Simulation summary

LiRh2Sn (Fm-3m, No. 225) by GAM -> volume 15.1 Å³/atom
LaH2I (P-3m1, No. 164), sheared by +1.8% between the [11-20] and [0001] axes by HSE06+D3 -> calculated smallest direct gap 3.501 eV, energy relative to the unstrained cell 0.075 meV/atom, shear stress 0.076 GPa
TiMoCu (P4/nmm, No. 129) by optPBE-vdW -> density of states within about 0.2 eV of the Fermi level 0.553 states/eV per atom
niobium digermanide (I4/mmm, No. 139), lattice parameters set to WGe2 values by LDA -> lowest optical phonon at the zone centre (negative if imaginary) 190.3 cm⁻¹
SrPb5Se6 (C2/m, No. 12) by optPBE-vdW -> volume 30.7 Å³/atom
SrYLiSe3 (Cmcm, No. 63) by HSE06 -> calculated smallest direct gap 2.537 eV
CuHf2As3 (P-4m2) by OFR2 -> formation energy -0.72 eV/atom
GaSbSSe3 (P1, No. 1) by r²SCAN (remark: without LO-TO splitting) -> highest zone-center phonon frequency 348 cm-1
Ag2MgSiS3Se (Cm) by r²SCAN (remark: doubtful) -> hole mass (harmonic mean over directions) 0.983 m_e
AgZn3InTe5 (P1, No. 1) by TASK -> calculated band gap 1.79 eV
In2AlGaN2Sb2 (Pm, No. 6) by PET-OMat-S (machine-learned potential) -> shear modulus (Hill average) 11.97 GPa, Young's modulus (Hill average) 32.50 GPa, Poisson's ratio (Hill average) 0.358, longitudinal speed of sound in a polycrystal 3.147 km/s, transverse speed of sound in a polycrystal 1.481 km/s, elastic Debye temperature 175.1 K
Ta4Ge3P (C2, No. 5) by MACE-MPA-0 (machine-learned potential) -> formation energy -0.29 eV/atom
Pd2Ge (P4/nmm, No. 129) by PBEsol -> resistivity times mean free path, ρλ (along c) 51.55 10⁻¹⁶ Ω m², energy relative to the P-62m structure 57.72 meV/atom
Na2HgSiSSe3 (Cm, No. 8) by revM11 -> calculated band gap 6.04 eV
CuHg2GaTe3S (Cm, No. 8), biaxially strained by +1.2% in the (001) plane by PBEsol -> energy relative to the unstrained cell 1.302 meV/atom, mean in-plane stress, positive in tension 0.614 GPa
α-SrSiO3 (C2/c), +1.6% biaxial strain in the (100) plane by PBEsol -> energy relative to the unstrained cell 3.538 meV/atom, mean in-plane stress, positive in tension 2.347 GPa
CdZnSeTe (I212121, No. 24) by Stillinger-Weber (force field) -> lowest optical phonon at the zone centre (negative if imaginary) 90.78 cm⁻¹
La2PTe (P4/mmm) by HSE06 (remark: doubtful: it includes the strain energy of another functional's geometry) -> formation energy -1.77 eV/atom
NaLiSc2Se4 (I-4, No. 82) by PBEsol -> elastic Debye temperature 146.7 K
MgPtCuIn (F-43m, No. 216) by optPBE-vdW (remark: without LO-TO splitting) -> highest zone-center phonon frequency 237 cm-1
Mg2SiGeP3Bi (P1) by LDA -> calculated band gap 0.81 eV
AgPbBr3 (P1, No. 1) by r²SCAN -> highest zone-centre vibration of the computed cell 151.5 cm⁻¹
VZrS3Te (P3m1, No. 156) by HSE03 -> largest spin moment on one atom 1.696 μB
Cd4Hg4S7Se (P3m1, No. 156) by Stillinger-Weber (force field) -> elastic constant C44 28.09 GPa, Poisson's ratio (Hill average) 0.290, longitudinal speed of sound in a polycrystal 4.059 km/s, transverse speed of sound in a polycrystal 2.207 km/s, elastic Debye temperature 249.7 K
La2NiPdMn2Ge4 (C222) by PBEsol -> density 7.743 g/cm³, mean distance to the nearest neighbour 2.575 Å, lattice constant a 5.940 Å, lattice constant b 10.24 Å, lattice constant c 5.945 Å, mean distance from Pd to its 4 nearest neighbours 2.529 Å
Hf3TaN4 (Pmm2) by r²SCAN -> phonon-limited resistivity at 300 K 24.8 μΩ cm
SrMgZn (P4/nmm, No. 129) by PET-OMAD-S (machine-learned potential) -> lowest optical phonon at the zone centre (negative if imaginary) 82.91 cm⁻¹
CsBiS2 (R-3m) by PBEsol -> static dielectric constant 36.4
PbBiVO5 (P-1, No. 2), -0.5% strain applied along the [001] axis by r²SCAN (remark: without LO-TO splitting) -> highest zone-center phonon frequency 861 cm-1
In5GaAsPSb4 (Cm), +1% uniaxial strain along [100], other dimensions held by r²SCAN -> mean distance to the nearest neighbour 2.655 Å, shortest distance from Sb to its first shell of neighbours 2.662 Å, longest distance from Sb to its first shell of neighbours 2.870 Å
CdZr2N (R3m, No. 160) by optB86b-vdW (remark: doubtful: it includes the strain energy of another functional's geometry) -> formation energy -1.07 eV/atom
VNi2Al (Fm-3m) by r²SCAN -> reflectance at 589 nm 51.57 %, extinction coefficient at 589 nm 2.280, refractive index at 193 nm 1.678, extinction coefficient at 193 nm 1.927